Computed values

1. BaGa$_2$Al$_4$ (Cmmm, #65): r²SCAN ratio of absorption cross-section to particle volume for a small sphere suspended in water at wavelengths of 400 to 700 nm 8.6 μm²/μm³, ratio of absorption cross-section to particle volume for a small sphere suspended in water at wavelengths of 700 to 1350 nm 3.3 μm²/μm³